orthorhombic La<sub>2</sub>Cu<sub>2</sub>Ag (Cmmm, No. 65), (061) slab; DFT-LDA; electron work function 3.4 eV
monoclinic Ag<sub>2</sub>CdSiTeS<sub>3</sub> (Cm, No. 8); r²SCAN+rVV10; calculated density 5.07 g/cm³; decomposition energy (negative if stable) 77 meV per atom; cohesive energy per atom 3.45 eV atom⁻¹
tetragonal GeSiO<sub>4</sub> (I-4, No. 82); derived from HSE06, and from the study of self-trapping (r²SCAN, with the carrier's self-interaction removed), with any spin-orbit correction; computed band gap (including any spin-orbit correction) minus the self-trapped hole level depth 4.43 eV
Hf3SnO8 (P1), (111) surface; r2SCAN meta-GGA; E<sub>surf</sub> 1.5 J/m^2
orthorhombic SrCaHf<sub>2</sub>O<sub>6</sub> (Imm2, No. 44); DD-RSH-CAM with spin-orbit coupling; computed E<sub>g</sub>^dir − E<sub>g</sub> (DD-RSH-CAM) 0.02 eV
hexagonal Cs<sub>3</sub>Te<sub>2</sub>S (P-62m, No. 189); r²SCAN+rVV10; enthalpy of formation -1.1 eV atom⁻¹
tetragonal Mg<sub>5</sub>Hf<sub>3</sub> (P4/mmm, No. 123); r2SCAN meta-GGA; calculated density 6.14 g/cm³; decomposition energy (negative if stable) 28 meV per atom; cohesive energy per atom 3.46 eV atom⁻¹; density of states at the Fermi level 0.68 per eV per atom
monoclinic chromium tritelluride (P2<sub>1</sub>/c, No. 14); r²SCAN+rVV10; maximum local magnetic moment 3.13 Bohr magnetons; magnetisation μ<sub>0M</sub> 0.00 T; energetic preference for ferromagnetism over the lowest-lying alternative ordering -1 meV per magnetic atom
triclinic Cu<sub>2</sub>ZnSiSeS<sub>3</sub> (P1, No. 1); HSE06 hybrid DFT; computed lowest direct bandgap 2.73 eV; computed E<sub>g</sub>^SOC 2.72 eV
triclinic cadmium pyrovanadate (P-1, No. 2); r2SCAN meta-GGA; enthalpy of formation -2.2 eV atom⁻¹
trigonal BaCu<sub>2</sub>GeSe<sub>4</sub> (P3<sub>1</sub>21, No. 152), point defect H<sub>i</sub>; the study of a defect (r²SCAN+rVV10, against HSE06's band edges); defect formation energy at mid-gap under the most favorable growth conditions 1.55 eV
monoclinic Ga<sub>3</sub>SiCN<sub>3</sub> (Pm, No. 6); the study of doping limits (r²SCAN, against HSE06's band edges); p-type pinning level E<sub>pin</sub> − E<sub>VBM</sub> 1.51 eV; n-type Fermi-level pinning position below the conduction band edge 1.61 eV
Ti3GeO8 (C222), Ga on Ge's site; the study of a defect (r²SCAN, against HSE06's band edges); defect formation energy at mid-gap under the most favorable growth conditions 0.68 eV
cubic In<sub>3</sub>AlO<sub>6</sub> (Ia-3, No. 206); r²SCAN+rVV10; bulk modulus B<sub>0</sub> 185 GPa
trigonal Ta<sub>4</sub>MoC<sub>4</sub> (P3m1, No. 156), (10-13) slab; r2SCAN meta-GGA; E<sub>surf</sub> 1.8 J/m^2
MgAl2GeN4 (Pc), ion: Cu, by: interstitial, directions: 1; HSE06 (on a learned potential's structures, which DFT didn't relax again where its forces were small, with any size correction from that potential's own relaxations, and in HSE06's lattice); lowest barrier to long-range interstitial Cu migration with the HSE06 hybrid functional 0.325 eV